First-principles data

crystal, space group, method, ratio of the best axis's peak power factor with electrons at 600 K to the worst axis's at that doping, ratio of the best axis's peak power factor with holes at 600 K to the worst axis's at that doping, complexity factor with 10²¹ holes per cm³ at 600 K
MgCd₂S₃, No. 36, "Boltzmann transport at a constant relaxation time (r2SCAN's bands fitted to HSE06's, with spin-orbit coupling)", 1.1, 1.3, 2.2